We ran r2SCAN+rVV10 on TlGaAl₂Cl₈ in P3̄m1 and found that its energy above hull (E_hull) is 76 meV atom⁻¹, its energy of cohesion is 3.50 eV/atom, its crystal density is 2.52 g/cc and its energy of formation including the spin-orbit interaction is -1.536 eV/atom.
We ran r2SCAN meta-GGA on PbMnPaO6 in C2 and found that its formation energy is -2.32 eV/atom.
We ran HSE06 hybrid DFT on Mg₂MnNbO₆ in P1 and found that its maximum absolute site-projected moment within Mn spheres is 3.31 μB.
When Sc4Mg in I4/mmm is calculated with r2SCAN meta-GGA, the stiffness coefficient c11 is 104 GPa, the stiffness coefficient c12 is 12.4 GPa, the stiffness coefficient c13 is 44.8 GPa, the stiffness coefficient c33 is 64.9 GPa, the stiffness coefficient c44 is 56.3 GPa and the stiffness coefficient c66 is 20.8 GPa.
We ran r2SCAN meta-GGA on Lu₄PdGa₁₂ in Im3̄m and found that its formation energy is -0.58 eV/atom.
We ran r2SCAN meta-GGA on RaLaCuO₂(BO₃) in P4bm and found that its CBM effective mass is 0.97 mₑ.
When siliceous ferrierite (silica) in Immm is calculated with r2SCAN meta-GGA, the CBM effective mass is 0.65 mₑ. Experiment gives SiO2 (amorphous) an electron mass of 0.5 m_e (film, tunnelling effective mass, thermally grown thin oxide, Fowler-Nordheim tunnelling).
When Zr₃Ni₈Au in P3m1 is calculated with r2SCAN meta-GGA, the magnetization is 0.014 T and the Fermi-level spin polarization is 1 %.